Compound & Case & Theory & Remark & Result \\
\hline
bare Mo(110) surface & C atom (in C8H13Pt; bonded to 3 H and Pt, and to 2 Mo of the surface) of the adsorbed product of the step Pt(MeCp)Me3 → Pt(MeCp)Me2* + Me*, coverage 0.89 per nm² & r2SCAN+rVV10 & the product may have lower forms & shortest C–H bond length 1.09 angstrom; maximum C–H bond length 1.16 angstrom; interatomic distance between bonded C and Pt atoms 2.10 angstrom; interatomic distance of the C-Mo bond (adsorbate to substrate) 2.67 angstrom; z coordinate relative to the highest non-hydrogen atom of the slab without adsorbate 2.3 angstrom \\
(2×2)-O/Ru(0001) (0.25 ML, hcp hollow) & C atom (bonded to 2 H, N and C; C-N 1.41 Å, C-C 1.52 Å) of intact adsorbed trimethyl(pyrrolidino)silane, coverage 0.99 per nm² & r2SCAN+rVV10 & - & shortest C–H bond length 1.09 angstrom; maximum C–H bond length 1.20 angstrom; z coordinate relative to the highest non-hydrogen atom of the slab without adsorbate 1.9 angstrom \\
HfO$_{2}$(001) (monoclinic, clean surface) & C atom (in C5H7O2; bonded to 3 H and C; one of 2 alike) of reacted acetylacetone (enol) (split into C5H7O2 (on Hf) and H (on O)), coverage 0.95 per nm² & r2SCAN+rVV10 & the surface is metastable, as it has a lower form; other products may be lower & shortest C–H bond length 1.09 angstrom; maximum C–H bond length 1.10 angstrom; C–C bond length 1.48 angstrom; z coordinate relative to the highest non-hydrogen atom of the slab without adsorbate 2.4 angstrom \\
OH-terminated α-cristobalite SiO$_{2}$(101) bearing 4.9 single Si–OH groups per square nanometer & C atom (in a molecule with no bond to the surface; bonded to 2 H and 2 C) of intact adsorbed (3-aminopropyl)triethoxysilane, coverage 0.61 per nm² & r2SCAN+rVV10 & - & shortest C–H bond length 1.09 angstrom; maximum C–H bond length 1.10 angstrom; min. C-C bond distance 1.52 angstrom; length of the longest carbon–carbon bond 1.54 angstrom; z coordinate relative to the highest non-hydrogen atom of the slab without adsorbate 3.2 angstrom \\